DFT results

DFT-PBEsol run on YSc3AlInN6 [Pmm2, no. 25], uniaxial strain ε = +0.8% along [100] finished: maximum distance from N to its first-shell neighbors = 2.331 Å, avg. transverse strain εT = -0.169 %
DFT (r2SCAN) run on Na3BN2 [P21/c, no. 14], biaxially strained by -1.6% in the (100) plane finished: maximum distance from N to its first-shell neighbors = 1.346 Å
DFT-PBE run on YSc2In2N5 [Immm, no. 71], biaxially strained by -0.8% in the (001) plane finished: maximum distance from N to its first-shell neighbors = 2.406 Å, out-of-plane strain normal to (001) = 0.450 %
DFT (r2SCAN) run on TaNbN2 [Amm2], +0.5% uniaxial strain along [100] finished: maximum distance from N to its first-shell neighbors = 2.236 Å, avg. transverse strain εT = -0.093 %